Simulation summary

Formula & System & Method & Remark & Result \\
\hline
non-crystalline InGaZnO4 formed by cooling at 270 kelvin per picosecond & O atom (bonded to 1 In, 1 Ga and 1 Zn at 1.83 to 2.07 Å) (the higher in coupling of 2 such), sample 1, generated by quenching, no defect introduced & LAK on r2SCAN geometries & such values missed their lab check; a learned potential made the glass; the sign means little, as η is near 1 & ¹⁷O quadrupolar coupling constant C_Q 4.40 MHz \\
a-InGaZnO (In:Ga:Zn = 5:1:6) & O atom (bonded to 2 In and 2 Zn; 3.88 Å from the defect) at an O vacancy (charge 0; the missing O was bonded to 2 In and 2 Zn; nearest metals Zn at 2.1 Å, In at 2.3 Å, Zn at 2.3 Å, In at 2.5 Å and Zn at 2.9 Å) & r²SCAN & such values missed their lab check; a learned potential made the glass; it may ionize in a larger cell & ¹⁷O quadrupolar coupling constant C_Q 2.88 MHz; EFG asymmetry parameter η 0.88 \\
a-InGaZnO (In:Ga:Zn = 3:1:1) & O atom (bonded to 4 In; 2.68 Å from the defect) at an O vacancy holding one H (charge +1; as H on metal; the missing O was bonded to 1 In and 3 Zn; nearest metals Zn at 2.0 Å, Zn at 2.1 Å, Zn at 2.4 Å, In at 2.5 Å and In at 3.0 Å) & r²SCAN & such values missed their lab check; a learned potential made the glass & ¹⁷O quadrupolar coupling constant C_Q -2.30 MHz; EFG asymmetry parameter η 0.35 \\
a-InGaZnO (In:Ga:Zn = 1:1:2) & O atom (bonded to 1 Ga and 3 Zn; 3.40 Å from the defect) at an O vacancy (charge 0; the missing O was bonded to 1 In and 2 Zn; nearest metals In at 1.8 Å, Zn at 1.8 Å, Zn at 2.2 Å, Zn at 2.8 Å and In at 3.4 Å) & r²SCAN & such values missed their lab check; a learned potential made the glass & ¹⁷O quadrupolar coupling constant C_Q 3.15 MHz; EFG asymmetry parameter η 0.80 \\
amorphous In-Ga-Zn oxide (In:Ga:Zn = 3:1:2) & O atom (bonded to 1 In, 1 Ga and 1 Zn; 2.72 Å from the defect) at interstitial H (charge -1; as H on metal; nearest metals Zn at 1.6 Å, Zn at 1.7 Å, Ga at 3.1 Å, In at 3.3 Å and In at 3.3 Å) & r²SCAN & such values missed their lab check; a learned potential made the glass; usually not the lowest form at this charge & ¹⁷O quadrupolar coupling constant C_Q -4.64 MHz; EFG asymmetry parameter η 0.88 \\
amorphous In-Ga-Zn oxide (In:Ga:Zn = 2:3:1) & O atom (bonded to 2 In and 1 Ga at 1.83 to 2.11 Å), defect-free, quenched sample 2 & r²SCAN & such values missed their lab check; a learned potential made the glass & ¹⁷O quadrupolar coupling constant C_Q 5.56 MHz; EFG asymmetry parameter η 0.29 \\
a-InGaZnO (In:Ga:Zn = 3:2:1) & O atom (bonded to 1 In, 1 Ga and 1 Zn at 1.92 to 2.06 Å), sample 2, generated by quenching, no defect introduced & HSE06 on r2SCAN geometries & such values missed their lab check; a learned potential made the glass & ¹⁷O quadrupolar coupling constant C_Q 4.64 MHz \\
a-InGaZnO (In:Ga:Zn = 1:3:2) & O atom (bonded to 1 In and 2 Ga; to 1 In and 3 Ga without the defect; 3.88 Å from the defect) at interstitial H (charge -1; as a hydroxyl; nearest metals Ga at 2.3 Å, Zn at 2.5 Å, Ga at 2.8 Å, Zn at 2.8 Å and Ga at 2.9 Å) & r²SCAN & such values missed their lab check; a learned potential made the glass; metals trap two of the electrons, and in HSE06 such forms are almost never as stable as charge +1; the sign means little, as η is near 1 & ¹⁷O quadrupolar coupling constant C_Q -1.55 MHz; EFG asymmetry parameter η 0.94 \\